Relaxed structures from a DFT study of the aqueous cleavage of the Ge-O bond of Ge(SiH3)3-OH (a cluster model of SiGe) by HCl; 3 further explicit waters, its parts already together

They can include metastable forms and fragments. Learned potentials proposed many of the starting structures.

The reactants' complex (1 Cl, 1 Ge, 17 H, 4 O and 3 Si atoms, singlet), relaxed in B3LYP-D4 in a continuum of water:
26
pbc="F F F"
Si -2.101 -1.514 -2.227
Ge -0.207 -0.289 -1.402
Si 1.84 -0.645 -2.603
Si -0.665 1.984 -0.764
O 0.124 -1.205 0.261
Cl -1.155 1.219 3.891
O 2.284 -0.494 1.371
O -1.828 -0.994 1.885
O 1.646 1.754 2.686
H -2.52 -0.901 -3.512
H -1.722 -2.932 -2.438
H -3.205 -1.426 -1.239
H 2.163 -2.093 -2.599
H 2.94 0.125 -1.974
H 1.623 -0.175 -3.994
H -1.834 2.014 0.148
H -0.966 2.751 -1.999
H 0.521 2.562 -0.087
H -0.653 -1.123 0.935
H 0.738 1.618 3.062
H 1.004 -0.937 0.743
H 2.607 -1.136 2.022
H -1.646 -0.257 2.531
H -2.61 -0.71 1.385
H 2.081 0.337 1.885
H 1.541 2.465 2.035

The products' complex (1 Cl, 1 Ge, 17 H, 4 O and 3 Si atoms, singlet), relaxed in B3LYP-D4 in a continuum of water:
26
pbc="F F F"
Si -2.748 1.309 -0.109
Ge -0.459 1.843 -0.572
Si 0.347 1.352 -2.774
Si 1.088 1.523 1.227
O -0.548 -0.925 -0.676
Cl -0.482 4.151 -0.545
O -1.026 -1.891 1.863
O 1.516 -2.954 1.874
O 1.906 -2.061 -0.693
H -3.273 0.388 -1.147
H -3.562 2.551 -0.1
H -2.847 0.654 1.22
H 0.653 2.613 -3.495
H -0.684 0.597 -3.528
H 1.582 0.534 -2.681
H 0.483 2.066 2.47
H 2.326 2.284 0.92
H 1.427 0.095 1.427
H 0.356 -1.332 -0.765
H -1.086 -1.329 -1.374
H -0.956 -1.505 0.957
H -1.163 -1.131 2.448
H 2.064 -2.509 2.538
H 0.612 -2.569 1.984
H 2.591 -1.375 -0.712
H 1.883 -2.38 0.244

An intermediate (1 Cl, 1 Ge, 17 H, 4 O and 3 Si atoms, singlet), relaxed in B3LYP-D4 in a continuum of water:
26
pbc="F F F"
Si -2.694 1.622 -0.091
Ge -0.407 1.575 -0.781
Si 0.126 1.091 -3.059
Si 1.302 1.341 0.88
O -0.608 -0.912 -0.529
Cl -0.294 3.933 -1.097
O -0.971 -1.637 2.139
O 1.632 -2.64 1.869
O 1.781 -2.245 -0.848
H -3.514 2.17 -1.203
H -2.813 2.525 1.083
H -3.202 0.277 0.275
H -0.931 1.669 -3.929
H 0.231 -0.366 -3.317
H 1.423 1.739 -3.384
H 0.74 0.695 2.093
H 1.844 2.673 1.247
H 2.403 0.498 0.348
H 0.238 -1.381 -0.731
H -0.82 -1.172 0.394
H -1.053 -0.87 2.728
H -1.68 -2.243 2.408
H 2.226 -2.06 2.37
H 0.73 -2.29 2.045
H 2.471 -1.591 -1.039
H 1.84 -2.4 0.127

A reactant or product on its own (1 Cl, 1 Ge, 9 H and 3 Si atoms, singlet), relaxed in B3LYP-D4 in a continuum of water:
14
pbc="F F F"
Si 1.447 1.496 1.081
Ge -0.077 -0.179 0.292
Si 0.889 -1.866 -1.112
Si -2.228 0.628 -0.393
Cl -0.562 -1.33 2.18
H 2.632 0.83 1.676
H 0.767 2.322 2.109
H 1.869 2.352 -0.056
H -0.109 -2.941 -1.335
H 1.276 -1.26 -2.412
H 2.088 -2.425 -0.441
H -3.12 -0.529 -0.65
H -2.078 1.434 -1.631
H -2.795 1.469 0.69
